Calculated properties

Crystal  Space group  System  Theory  Remark  Result
surface step NH₃* + O* → NH₂* + OH* on the Si/Ti-terminated (131) surface of C54 TiSi₂, indexed with a < b < c  -  -  rev-vdW-DF2  -  N-H separation at the saddle point for the dissociating bond 1.76 Å; d(H–O) at the transition state for the incipient bond 1.04 Å; absolute value of the transition-state imaginary frequency, frozen slab 70 cm-1; transition-state net Bader charge of the adsorbate -1.37 e; ΔE_ZPE‡ for the forward reaction -0.09 eV
clean Mo(110)  -  band of the in-plane vibration of H bonded to three Mo (the highest in wavenumber of 3 such; 2 modes per cell) at the reacting site after the step SiH2* → SiH* + H* (earlier: SiH4 dissociates at its bond to H, then the fragment gives H to the face), cell area 1.1 nm²  DFT (PBEsol)  not checked against measurements; the product may have lower forms  IR intensity per cell with the field normal to the surface 0.3 km/mol
OH-terminated m-HfO₂(001) (7.6 bridging OH nm⁻²)  -  C atom (in C7H11HfN; bonded to H, 2 C and Hf; one of 5 alike) of the adsorbed product of the step O-H* + O-Hf(C5H5)(NMe2)2* → (O)2Hf(C5H5)(NMe2)* + HNMe2 (earlier: HfCp(NMe2)3 binds at O-H and loses NMe2 as HNMe2), at a coverage of 0.95/nm²  r2SCAN ΔSCF on r2SCAN+rVV10 geometries  not checked against measurements; the product may have lower forms  C 1s core-level shift with respect to C bound to H, 2 C and Hf in gas-phase CpHf(NMe2)3 -0.14 eV; initial-state part of the C 1s shift (relative to C bonded to H, 2 C and Hf in gaseous HfCp(NMe2)3) 0.72 eV; final-state shift ΔEf of the C 1s level relative to C bonded to H, 2 C and Hf in gaseous (C5H5)Hf(NMe2)3 -0.86 eV
zinc-blende ZnS  -  Oᵢ center, using elemental reference phases for the atomic chemical potentials  hybrid DFT (HSE06)  a lower state may be missing; not checked against measurements  defect formation enthalpy with the Fermi energy at midgap 0.51 eV; lowest-formation-energy charge state at midgap 0.00 e; defect formation energy at the valence band maximum (q = +1) 0.09 eV; defect formation energy at the valence band maximum (q = 0) 0.51 eV; defect formation energy at the valence band maximum (q = -2) 5.16 eV
Sn at the Σ3(112)[11̄0] symmetric tilt GB in fcc Ir  -  1.38 solute atoms/nm²  RPBE  the same calculation in r2SCAN missed its lab check  impurity segregation energy at its preferred segregation site, relative to its preferred site in bulk iridium (negative if bound) -0.58 eV
Al(C₂H₅)₃ on γ-TiAl(110), Al-terminated, precovered with Cl (8.8 nm⁻²)  -  surface cell area 1.37 nm²  RPBE//rev-vdW-DF2  the same calculation in rev-vdW-DF2 missed its lab check on clean surfaces; the surface itself rearranges; the layer rearranges into a lower form than its reference; an adsorbed state may be short-lived; the search may have missed a lower arrangement of the layer; may include a further rebuilding of the surface; the layer is metastable  binding energy to the surface (negative if bound) 0.47 eV
the aqueous conversion of [MoO(C2H3O2)(OH)2(H2O)2] (distorted octahedral, doublet, ligand bound by 1 carboxyl O) to [MoO(C2H3O2)(OH)2(H2O)] (square pyramidal, doublet, ligand bound by 1 carboxyl O)  -  balanced by liquid water; ligand, in any protonation state: acetate  r2SCAN-D4/SMD//B3LYP-D4 with no outer waters  not checked against measurements  standard ΔG at 25 °C -7.9 kJ/mol
gaseous Cu(O2CH)  -  name: (formato)copper  G0W0@ωB97X-D3(BJ)//ωB97X-D3(BJ)  not checked against measurements  binding energy of occupied level 13 counted down from the HOMO, degenerate levels counted once 32.7 eV
Al1 Ir1  #221  Iᵢ migration, at 1 bar I2, assuming a dilute solution and no compound formation  PBEsol + harmonic transition-state theory on rescaled r2SCAN geometries and vibrations  not checked against measurements; the real crystal is probably full of vacancies, unlike this ideal one; the small cell strains the interstitial, raising its energy; the small cell strains the saddle, raising its energy  log10 permeability in atoms/(m·s) at 100 °C -175.7; log10 permeability in atoms/(m·s) at 400 °C -89.7; log10 permeability in atoms/(m·s) at 800 °C -49.7
zinc-blende SiC  -  Co_Si center, total magnetic moment 1 μB for q = 0 and 2 μB for q = -1, metastable configuration at q = -1  DD-r2SCAN  -  acceptor level (0/-1) above Ev 1.52 eV; acceptor level (0/-1) below Ec 1.08 eV
Ge segregant at the Ti-terminated Ru(0001)/TiN(111) coincidence interface  -  interfacial solute density of one atom per 1.01 nm², 16:13 surface cells in coincidence at 13.9°, TiN side strained by 0.3% and 0.3%  DFT (PBEsol)  the same calculation in r2SCAN missed its lab check; an idealized interface, with no sites tried inside the TiN; the conductor would break within itself first  Rice-Wang change in work of separation per solute atom, solute on the Ru fracture surface (negative if embrittling) -0.95 eV
initially bare TiN(100), after adsorbing 8.4 I per nm²  -  reaction HI(g) → I(surface) + 1/2 H2(g), 0.71 nm² cell  rev-vdW-DF2//r2SCAN+rVV10  not checked against measurements  avg. reaction energy, zero to current coverage -1.19 eV
bilayer of α-In2Se3-type Al2Te3 (fourfold side down) midway between AbBcA BcCaB and AbBcA CaAbC stacking  -  stacking order: bottom → top, anions: uppercase  optB86b-vdW  not checked against measurements; rough, as the gap is nearly or fully closed  electrostatic potential difference (vacuum above minus vacuum below) -2104.7 mV
interstitial H near the interface of pseudomorphic Ge on Si(001)  -  depth 5.8 Å in Ge (interface 1), bonded to 2 Ge in charge state +1 and to 1 Ge in charge state -1  hybrid DFT (HSE06)  one site in one model  net spin polarization N↑ − N↓ in charge state -1 0.00 μB; d_min of the H atom (bond to Ge, q = -1) 1.700 Å; intrinsic atomic orbital (IAO) partial charge of H in charge state -1 -0.19 e
oxygen outdiffusion at the titanium (0001) surface  -  1.9 O/nm², subsurface (≤ 2.15 Å deep) → surface, most stable site of each  BEEF-vdW + harmonic transition-state theory on rescaled rev-vdW-DF2 geometries and vibrations  the same calculation in rev-vdW-DF2 missed its lab check; magnetic, but relaxed without spin  log₁₀ k (T = 200 °C, k in s⁻¹) 5.2; log₁₀ k (T = 300 °C, k in s⁻¹) 6.6; log₁₀ k (T = 400 °C, k in s⁻¹) 7.6
surface reaction RhCl(PF₃)₂_ads → Rh(PF₃)₂_ads + Cl_ads on single-crystal Rh(100)  -  -  optB88-vdW//rev-vdW-DF2  this method puts whole depositions too far uphill; a bond is so stretched that an adsorbate may be little more than its pieces; a ligand is bound by another atom than usual  energy of reaction with all species adsorbed separately -0.26 eV
Aurivillius-phase SrBi₂Ta₂O₉  #36  Fᵢ center  r2SCAN with HSE06 band edges  a lower state may be missing; the host's gap is unsure; the carriers probably lie mostly on the host's atoms; the guest may have taken a host atom's site  transition level (+4/+3) above Ev 0.98 eV; transition level (+4/+3) below Ec 2.79 eV; transition level (+3/+1) above Ev 0.99 eV; transition level (+3/+1) below Ec 2.78 eV; transition level (+1/-1) above Ev 1.58 eV; transition level (+1/-1) below Ec 2.19 eV
(111) face of silicon whose topmost atoms each carry a single hydrogen atom  -  F atom (in C2H2F3O2; bonded to C; one of 3 alike) of reacted CF3COOH (turned into C2H2F3O2 (with H from the slab, on Si)), at a coverage of 0.87/nm²  HSE06 ΔSCF on r2SCAN+rVV10 geometries  other products may be lower  F 1s core-level binding energy (CLBE, from the surface's pre-adsorption vacuum level, aligned to one measured peak) 692.82 eV
amorphous In-Ga-Zn oxide (In:Ga:Zn = 1:1:4)  -  O atom (bonded to 1 Ga and 3 Zn; 3.81 Å from the defect) at interstitial H (charge -1; as H on metal; nearest metals Zn at 1.8 Å, Ga at 1.8 Å, Zn at 2.2 Å, Zn at 2.5 Å and Zn at 2.7 Å)  DFT (r2SCAN)  not checked against measurements; a learned potential made the glass; usually not the lowest form at this charge; without the cell's charged background, about 0.2 eV higher per unit of positive charge; with the core hole its sign may differ  initial-state chemical shift of the O 1s binding energy from its mean in the defect-free film 0.13 eV; initial-state O 1s core-level binding energy shift relative to the same atom in the defect-free structure -0.19 eV
gaseous Zn(allyl)Me  -  name: (allyl)(methyl)zinc  G0W0@ωB97X-D3(BJ)//ωB97X-D3(BJ)  -  binding energy of occupied level 1 counted down from the HOMO, degenerate levels counted once 8.5 eV
a shorted capacitor of polar (Pca21) Hf0.5Zr0.5O2 (001) between RuAl(110) electrodes  -  8 cation planes thick, ordered alloy, CsCl-type RuAl strained to fit the film, abrupt single-domain model, polarization counted from cubic fluorite, with 1/2 O removed for each outermost cation at its top interface, polarized away from the top interface  LDA on r2SCAN+rVV10 geometries  not checked against measurements; includes any change in the interface's reconstruction  uncorrected oxygen removal energy at the stoichiometric interface with respect to O₂ at 0 K 4.07 eV per O removed
the gas-phase ligand exchange B(CH2CH3)(CH3)2 + Zn(C2H5)2 → B(CH2CH3)2(CH3) + Zn(C2H5)(CH3)  -  -  transition-state theory with Eckart tunneling on PBE0-D3(BJ)//ωB97X-D3(BJ)  not checked against measurements  log10(k∞/cm³ molecule⁻¹ s⁻¹) at 100 °C -18.8; log10(k∞/cm³ molecule⁻¹ s⁻¹) at 200 °C -18.4; log10(k∞/cm³ molecule⁻¹ s⁻¹) at 300 °C -18.0; log10(k∞/cm³ molecule⁻¹ s⁻¹) at 400 °C -17.8
α-cristobalite SiO2(101) with 4.9 single silanols per nm²  -  reaction O-H* + CrO2Cl2 → O-CrO2Cl* + HCl (first ligand exchange), 1.63 nm² cell  transition-state theory on rev-vdW-DF2//r2SCAN+rVV10  r2SCAN+rVV10 missed its lab check on barriers  log10 of the rate constant in s⁻¹ from the adsorbed state at 300 °C 5.9; log10 of the rate constant in s⁻¹ from the adsorbed state at 400 °C 6.7
second transition state in the aqueous cleavage of the Ge-Ge bond of GeH-Ge at a corner of a ten-atom cage cut from germanium and capped with H, as on a (111) face (a cluster model of germanium) by HF2⁻  -  3 further explicit waters, etchant at 1 mol/L, direct path with no adduct; at this point: H transfer  ωB97M-V/SMD//B3LYP-D4  -  WBI of the Ge–Ge bond to the leaving group 0.05; intrinsic atomic orbital partial charge on the central germanium atom 0.56 e; IAO charge q(Ge) of the leaving atom -0.08 e